| formula | space group | method | result |
|---|---|---|---|
| SiSeS | Ima2 | r²SCAN+rVV10 | RMS atomic displacement (S, a axis, 298 K) 0.120 Å; √⟨u_b²⟩ of S at 298 K 0.155 Å; √⟨u_c²⟩ of S at 298 K 0.157 Å |
| Cu₂CdGeTeSe₃ | Cm | r²SCAN+rVV10 | RMS atomic displacement (Cu, a axis, 298 K) 0.136 Å; √⟨u_b²⟩ of Cu at 298 K 0.135 Å; √⟨u_c²⟩ of Cu at 298 K 0.140 Å; RMS atomic displacement (Cd, a axis, 298 K) 0.129 Å; √⟨u_b²⟩ of Cd at 298 K 0.132 Å; √⟨u_c²⟩ of Cd at 298 K 0.137 Å |
| guanidinium hexafluorosilicate | C2/m | r²SCAN+rVV10 | RMS atomic displacement (F, a axis, 298 K) 0.145 Å; √⟨u_b²⟩ of F at 298 K 0.165 Å; √⟨u_c²⟩ of F at 298 K 0.194 Å |
| SbO₂F | Cc | r²SCAN | RMS atomic displacement (Sb, a axis, 298 K) 0.059 Å; √⟨u_b²⟩ of Sb at 298 K 0.062 Å; √⟨u_c²⟩ of Sb at 298 K 0.061 Å; RMS atomic displacement (O, a axis, 298 K) 0.081 Å; √⟨u_b²⟩ of O at 298 K 0.086 Å; √⟨u_c²⟩ of O at 298 K 0.092 Å |
| SrAs₂S₄ | P1 | r²SCAN+rVV10 | RMS atomic displacement (S, a axis, 298 K) 0.135 Å; √⟨u_b²⟩ of S at 298 K 0.127 Å; √⟨u_c²⟩ of S at 298 K 0.148 Å |
| ZnInAlTeSe₃ | P1 | r²SCAN+rVV10 | RMS atomic displacement (Zn, a axis, 298 K) 0.121 Å; √⟨u_b²⟩ of Zn at 298 K 0.119 Å; √⟨u_c²⟩ of Zn at 298 K 0.122 Å; RMS atomic displacement (In, a axis, 298 K) 0.118 Å; √⟨u_b²⟩ of In at 298 K 0.118 Å; √⟨u_c²⟩ of In at 298 K 0.106 Å |
| SrPd(SeO₃)₂ | C2/c | r²SCAN | RMS atomic displacement (Se, a axis, 298 K) 0.109 Å; √⟨u_b²⟩ of Se at 298 K 0.097 Å; √⟨u_c²⟩ of Se at 298 K 0.099 Å; RMS atomic displacement (O, a axis, 298 K) 0.143 Å; √⟨u_b²⟩ of O at 298 K 0.111 Å; √⟨u_c²⟩ of O at 298 K 0.113 Å |
| AuGaS₂ | Cc | r²SCAN | RMS atomic displacement (S, a axis, 298 K) 0.102 Å; √⟨u_b²⟩ of S at 298 K 0.110 Å; √⟨u_c²⟩ of S at 298 K 0.115 Å |
| wurtz-stannite AgCd₂GaSe₄ | Pmn2₁ | r²SCAN+rVV10 | RMS atomic displacement (Ag, a axis, 298 K) 0.190 Å; √⟨u_b²⟩ of Ag at 298 K 0.192 Å; √⟨u_c²⟩ of Ag at 298 K 0.178 Å; RMS atomic displacement (Cd, a axis, 298 K) 0.147 Å; √⟨u_b²⟩ of Cd at 298 K 0.151 Å; √⟨u_c²⟩ of Cd at 298 K 0.149 Å |
| ZnAl₂Se₃S | P1 | r²SCAN | RMS atomic displacement (Zn, a axis, 298 K) 0.109 Å; √⟨u_b²⟩ of Zn at 298 K 0.108 Å; √⟨u_c²⟩ of Zn at 298 K 0.112 Å; RMS atomic displacement (Al, a axis, 298 K) 0.098 Å; √⟨u_b²⟩ of Al at 298 K 0.098 Å; √⟨u_c²⟩ of Al at 298 K 0.095 Å |
| AgMnF6 | P-1 | r²SCAN+U | RMS atomic displacement (Ag, a axis, 298 K) 0.115 Å; √⟨u_b²⟩ of Ag at 298 K 0.120 Å; √⟨u_c²⟩ of Ag at 298 K 0.107 Å; RMS atomic displacement (Mn, a axis, 298 K) 0.106 Å; √⟨u_b²⟩ of Mn at 298 K 0.115 Å; √⟨u_c²⟩ of Mn at 298 K 0.099 Å |
| KNaV₂O₆ | C2/c | r²SCAN | √⟨u_b²⟩ of V at 298 K 0.108 Å |